Computed values

Formula, Space group, Method, Elastic modulus [GPa], experimental value
BeGe20Si10N40, Pm, r2SCAN, 265, -
Fe15GdInO48Si15, "P1, No. 1", r2SCAN+U, 115, -
OsPt7Ru8Sc15V, "Cm, No. 8", r2SCAN, 185, -
chromium germanium carbide MAX phase, -, r2SCAN, 192, Young's modulus = 208 GPa (211 MAX phase)